When Sb_Si at the C54-TiSi2(010)/Si(001) interface (0.67×10¹⁴ per cm²) is calculated with DFT (r2SCAN) (remark: an idealized interface; this method failed its lab check), the shift of the electron barrier (doped less clean) is -0.04 eV.
When interstitial Cl at the TiGe2(010)/Ge(001) interface (1.24×10¹⁴ per cm²) is calculated with DFT (r2SCAN) (remark: another sort of site lies lower; the Fermi level reaches a band edge; an idealized interface; this method failed its lab check), the shift of the electron barrier (doped less clean) is -0.02 eV.
When Te_As substitutional defect at the interface between Pd(001) and GaAs(001) (0.78×10¹⁴ per cm²) is calculated with DFT (r2SCAN) (remark: an idealized interface; this method failed its lab check on Si and Ge), the shift of the electron barrier (doped less clean) is -0.06 eV.
We ran DFT (r2SCAN) on Al in place of Si at the interface of CoSi2(111) on Si(111), type B (0.65×10¹⁴ per cm²) (remark: an idealized interface; this method failed its lab check) and found that its shift of the electron barrier (doped less clean) is 0.00 eV.
We ran DFT (r2SCAN) on PtSi(001) contact to Si(001) with antimony substituted for silicon at the interface (0.84×10¹⁴ per cm²) (remark: the Fermi level reaches a band edge; an idealized interface; this method failed its lab check) and found that its shift of the electron barrier (doped less clean) is -0.16 eV.
When Si substituting for Ga at the Pt(001)/GaN(0001) interface (0.71×10¹⁴ per cm²) is calculated with DFT (r2SCAN) (remark: a nearly equal site gives another shift; an idealized interface; this method failed its lab check on Si and Ge), the shift of the electron barrier (doped less clean) is -0.35 eV.
We ran hybrid DFT (HSE06) on C in place of P at the interface of TiN(001) on InP(001) (1.43×10¹⁴ per cm²) (remark: the Fermi level reaches a band edge; a coarse k-mesh; an idealized interface; the same calculation in r2SCAN failed its lab check on Si and Ge) and found that its shift of the electron barrier (doped less clean) is 1.00 eV.
We ran DFT (r2SCAN) on aluminum contact on silicon, Al(001) on Si(001), with interstitial hydrogen at the interface (1.69×10¹⁴ per cm²) (remark: an idealized interface; this method failed its lab check) and found that its shift of the electron barrier (doped less clean) is 0.00 eV.